Calculated properties

ωB97M-V/SMD//B3LYP-D4 with no outer waters gives the aqueous conversion of [NbO(C6H4O2)(OH)2(H2O)]⁻ (distorted octahedral, singlet, ligand bound by 2 phenolic O) to [NbO(C6H4O2)(OH)2]⁻ (square pyramidal, singlet, ligand bound by 2 phenolic O) (balanced by liquid water; ligand, in any protonation state: catecholate) (remark: not checked against measurements) a standard Gibbs energy change at 25 °C of 1.6 kJ/mol.
a collision-limit estimate on ωB97M-V//PBE0-D3(BJ) predicts that the gas-phase reaction [GaH2(NMe2)]2 → 2 GaH2(NMe2) (remark: not checked against measurements) has a log10 of an upper bound on the high-pressure rate constant in s⁻¹ (200 °C) of -1.3, a log10 of an upper bound on the high-pressure rate constant in s⁻¹ (300 °C) of 2.3 and a log10 of an upper bound on the high-pressure rate constant in s⁻¹ (400 °C) of 4.8.
r2SCAN+rVV10 predicts that a single Mg atom on unsupported monolayer hexagonal BN with a one-ring, six-atom pore (initial adsorption site, periodic layer of 66 atoms per supercell) has a highest filled level relative to the vacuum (on the atom's side) of -5.28 eV and a lowest empty level relative to the vacuum (on the atom's side) of -3.29 eV.
r²SCAN gives Nb on Zr's site in monoclinic ZrO2 (P21/c) (in its lowest form at each charge) (remark: not checked against measurements) a relaxation volume (charge 0) of -1.7 Å³.
r²SCAN predicts that an O atom (neighbours In at 2.01 Å (which has 5 O), In at 2.05 Å (5 O), In at 2.25 Å (5 O); 2.59 Å from the defect) at an O vacancy (charge +1; the missing O was bonded to 3 In and 1 Ga; nearest metals Ga at 1.9 Å, In at 2.3 Å, In at 2.6 Å, In at 2.6 Å and Ga at 3.2 Å) in amorphous In-Ga-Zn oxide (In:Ga:Zn = 1:4:1) (remark: a learned potential made the glass; this form is never the stable one in HSE06) has a net s spin on the atom (in its PAW sphere) of 0.005 electrons and a net p spin on the atom (in its PAW sphere) of 0.055 electrons.
HSE06 on r2SCAN geometries gives an O atom (bonded to 3 In and 1 Ga; 3.25 Å from the defect) at an O vacancy holding one H (charge -1; as H on metal; the missing O was bonded to 1 In, 2 Ga and 1 Zn; nearest metals Zn at 1.8 Å, Ga at 2.2 Å, Ga at 2.4 Å, In at 2.5 Å and Ga at 2.9 Å) in am-InGaZnO4 (remark: such values missed their lab check; a learned potential made the glass; it may ionize in a larger cell; metals trap two of the electrons, and in HSE06 such forms are almost never as stable as charge +1; includes a lasting rearrangement of the glass) a quadrupole coupling C_Q of ¹⁷O of 3.78 MHz.
GGA-PBEsol predicts that the band of the antisymmetric Mo-O stretch of O bonded to Mo (one mode per cell) at the reacting site after the step C-H* + MoO2Cl2 → C-MoO2Cl* + HCl on H-terminated diamond(111) (one H per surface C atom) (cell covering 0.9 square nanometres) (remark: not checked against measurements; the product may have lower forms) has an infrared intensity (per cell, field normal to the surface) of 0.0 km/mol.
harmonic transition-state theory on optB88-vdW//rev-vdW-DF2 gives the reaction RuO(cymene)* → Ru(cymene)* + O* on Ru(10-15) (cymene: p-cymene) (remark: the same calculation in rev-vdW-DF2 missed its lab check on barriers; a bond is so stretched that an adsorbate may be little more than its pieces; the barrier may be far too high, as the path may not begin at the reactant's lowest pose) a log10 of the forward rate constant in s⁻¹ (200 °C) of 8.3, a log10 of the forward rate constant in s⁻¹ (300 °C) of 9.1 and a log10 of the forward rate constant in s⁻¹ (400 °C) of 9.7.
ωB97M-V//ωB97X-D3(BJ) predicts that the gas-phase dissociative ionization e⁻ + YCl2(NEtMe) → YCl(NEtMe) + Cl⁺ + 2 e⁻ (remark: not checked against measurements) has a thermochemical threshold energy at 0 K of 18.41 eV.
HSE06-D3//r2SCAN+rVV10 gives HCl/a-HfO2 with 6.7 surface OH groups per nm² (coverage 0.84 per nm², reacted: split into Cl (on Hf) and H (on O), 1 Cl-H bond opened) (remark: not checked against measurements; one small patch, and a learned potential made the glass; other products may be lower) a reactive adsorption energy from the gas (negative if exothermic) of -1.58 eV.
r2SCAN+rVV10 gives GeH4 on clean RuAl(110) (coverage 1.00 per nm², reacted: split into GeH2 (on Ru) and 2 × H (on Ru), 2 Ge-H bonds opened) (remark: this method missed its lab check) a reactive adsorption energy from the gas (negative if exothermic) of -3.28 eV.
GGA-PBEsol gives boron-doped Al0.75Sc0.25N, rocksalt phase, doping level 8.33% of cation sites (zero stress, one Al32Sc12B4N48 special quasirandom structure (SQS)) (remark: not checked against measurements) a lattice constant a of 4.181 Å.